Computed values

According to r²SCAN+rVV10, the reaction C6H11O* + H2O → C6H12O + OH* at a full inhibitor layer of 3-hexyne (bound by hexyne + H* → C6H11*; 2.8 per nm²) on wurtzite CoO(0001) with 5.7 bridging OH per nm² (a model of native cobalt oxide) (1.40 nm² surface unit cell) (remark: this method missed its lab check on layers' densities and losses; a higher saddle may lie on the way; the top comes before the co-reactant splits) has a transition-state energy (relative to the separated reactants) of 0.33 eV.
At the transition-state theory on optB88-vdW//r²SCAN+rVV10 level, the reaction O-H* + HfCp(OMe)3 → O-Hf(OMe)3* + CpH (HfCp(OMe)3 = (cyclopentadienyl)trimethoxohafnium) at a full inhibitor layer of aniline (bound by aniline + OH* → C6H6N* + H2O; 4.2 per nm²), less one molecule per cell, on amorphous HfO$_{2}$ with 6.7 OH/nm² (cell footprint 1.19 nm², gas pressure set to 10 Pa) (remark: not checked against measurements; a higher saddle may lie on the way; one patch of a glass that a learned potential made; the top may be a constrained point on the way into the layer; with estimated vibrations) shows a log10 of the rate constant of the reaction from the adsorbed state in s⁻¹ (250 °C) of -2.0.
At the transition-state theory on HSE06-D3(BJ)//r²SCAN+rVV10 level, the reaction O-H* + Cu(hfac)2 → O-Cu(hfac)* + Hhfac (Cu(hfac)2 = bis(hexafluoroacetylacetonato)copper) at a full inhibitor layer of (dimethylamino)trimethylsilane (bound by SiMe3(NMe2) + H* → SiC3H9* + C2H7N; 2.8 per nm²) on amorphous SiO$_{2}$ with 4.1 OH/nm² (cell footprint 1.45 nm², gas pressure set to 10 Pa) (remark: not checked against measurements; one patch of a glass that a learned potential made; the slab has a lower form; with estimated vibrations) shows a log10 of the reverse rate constant in s⁻¹ (250 °C) of 11.4 and a log10 of the reaction probability per collision (250 °C) of -22.4.
At the transition-state theory on r²SCAN+rVV10 level, the reaction [C4H9S]* + HfCl4 → Cl* + [C4H9S]HfCl3* at a full inhibitor layer of butanethiol (bound by BuSH → C4H9S* + ½ H2; 5.7 per nm²), less one molecule per cell, on (2×2) oxygen-covered Ru(0001) surface (¼ ML in threefold hcp sites) (cell footprint 1.76 nm², gas pressure set to 10 Pa) (remark: not checked against measurements; from a constrained structure, not a true saddle; the reference layer relaxed to a lower form; the top may be a constrained point on the way into the layer; with estimated vibrations) shows a log10 of the net rate per site in s⁻¹, ignoring competing reactions (150 °C) of -17.7, a log10 of the net rate per site in s⁻¹, ignoring competing reactions (250 °C) of -14.3 and a log10 of the net rate per site in s⁻¹, ignoring competing reactions (350 °C) of -12.0.
According to r²SCAN+rVV10, the reaction F* + Hf(MeCp)2Me(OMe) → OMe* + Hf(MeCp)2MeF (Hf(MeCp)2Me(OMe) = methoxo(methyl)bis(methylcyclopentadienyl)hafnium) on amorphous Al$_{2}$O$_{3}$ with 7.2 × 10¹⁴ F atoms/cm² (2.22 nm² surface unit cell) (remark: not checked against measurements; one patch of a glass that a learned potential made; the slab has a lower form) has a reaction energy (from the separated reactants to the adsorbed products) of -1.38 eV, a reaction energy (from the separated reactants to the separated products) of -0.06 eV and a desorption energy of the gaseous product of 1.32 eV.
According to optB88-vdW//r²SCAN+rVV10, the reaction C8H20NSi* → CH2* + C7H18NSi* at a full inhibitor layer of butyl(dimethylamino)dimethylsilane (bound by SiMe2(nBu)(NMe2) → SiC8H20N* + ½ H2; 1.3 per nm²) on clean (111) surface of copper (1.48 nm² surface unit cell) (remark: r2SCAN+rVV10 missed its lab check on layers' densities and losses; an unconfirmed saddle; other bonds change too; the saddle may be that of another motion) has an activation barrier of 1.57 eV.
According to r²SCAN+rVV10, the reaction Ru(EtCp)* + H2 → RuH* + EtCpH on amorphous TiO2 with 4.1 OH per nm², carrying the product of O-H* + Ru(EtCp)(NC4H4) → O-Ru(EtCp)* + pyrrole (1.46 nm² cell) (remark: not checked against measurements; from a constrained structure, not a true saddle; one patch of a glass that a learned potential made) has an activation barrier (from the adsorbed state) of 1.67 eV and a transition-state energy (relative to the separated reactants) of 1.39 eV.
At the transition-state theory on rev-vdW-DF2//r²SCAN+rVV10 level, the reaction [C4H9S]* + Ru(tmm)(CO)3 → [C4H9S]Ru(tmm)(CO)2* + CO (Ru(tmm)(CO)3 = tricarbonyl(trimethylenemethane)ruthenium) at a full inhibitor layer of butanethiol (bound by BuSH → C4H9S* + H*; 4.4 per nm²), less one molecule per cell, on bare NiSi(010), in the setting Pnma, whose b is the shortest axis (1.13 nm² cell, gas at 10 Pa) (remark: not checked against measurements; a spectator ligand has slipped on or left its metal; from a constrained structure, not a true saddle; other bonds change too; the product can fall back, so it assumes a further step that takes 1 s; the products lie above the transition state; the reference layer relaxed to a lower form; the slab has a lower form; with estimated vibrations) shows a log10 of the net rate per site in s⁻¹, ignoring competing reactions (150 °C) of -30.9, a log10 of the net rate per site in s⁻¹, ignoring competing reactions (250 °C) of -27.5 and a log10 of the net rate per site in s⁻¹, ignoring competing reactions (350 °C) of -23.2.
At the transition-state theory on optB88-vdW//r²SCAN+rVV10 level, the reaction [C4H9S]* + HfCl4 → Cl* + [C4H9S]HfCl3 at a full inhibitor layer of butanethiol (bound by BuSH → C4H9S* + ½ H2; 5.3 per nm²) on W(110), with half a layer of O in threefold hollows (2×1) (1.70 nm² cell, gas at 10 Pa) (remark: not checked against measurements; from a constrained structure, not a true saddle; the final products' energy is unknown; with estimated vibrations) shows a log10 of the net rate per site in s⁻¹, ignoring competing reactions (150 °C) of -42.6, a log10 of the net rate per site in s⁻¹, ignoring competing reactions (250 °C) of -34.5 and a log10 of the net rate per site in s⁻¹, ignoring competing reactions (350 °C) of -29.0.
At the transition-state theory on rev-vdW-DF2//r²SCAN+rVV10 level, the reaction F* + MoCl5 → Cl* + MoFCl4 on fluorine-terminated TiN(111) with fluorine on every site that the next nitrogen layer would occupy (cell footprint 0.93 nm², gas pressure set to 10 Pa) (remark: this method missed its lab check on sticking probabilities; an approximate top, which may be no true saddle; with estimated vibrations) shows a log10 of the net rate per site in s⁻¹, ignoring competing reactions (150 °C) of -10.0, a log10 of the net rate per site in s⁻¹, ignoring competing reactions (250 °C) of -8.4, a log10 of the net rate per site in s⁻¹, ignoring competing reactions (350 °C) of -7.2 and a log10 of the net rate per site in s⁻¹, ignoring competing reactions (450 °C) of -6.3.
According to transition-state theory on ωB97M-V//r²SCAN+rVV10, H2 adsorbed on hydroxylated monoclinic ZrO2(-111), with 4.5 bridging OH per nm², carrying the product of O-H* + Ru(dmpd)2 → O-Ru(dmpd)* + Hdmpd (cell footprint 1.33 nm², gas pressure set to 10 Pa) (remark: not checked against measurements; includes a rearrangement of the surface; the precursor's own reaction is doubtful) has a log10 of the equilibrium fractional coverage by the intact molecule, ignoring reactions (250 °C) of -6.8.
According to transition-state theory on r²SCAN+rVV10, the reaction [C2H5O]* + MoCl5 → Cl* + [C2H5O]MoCl4 at a full inhibitor layer of ethanol (bound by EtOH + OH* → C2H5O* + H2O; 4.7 per nm²), less one molecule per cell, on amorphous Ta2O5 with 4.7 OH per nm² (1.27 nm² cell, gas at 10 Pa) (remark: not checked against measurements; from a constrained structure, not a true saddle; in the adsorbed product the ligand only bridges to the surface; one patch of a glass that a learned potential made; the slab has a lower form; the top may be a constrained point on the way into the layer; with estimated vibrations) has a log10 of the reverse rate constant in s⁻¹ (400 °C) of 4.0.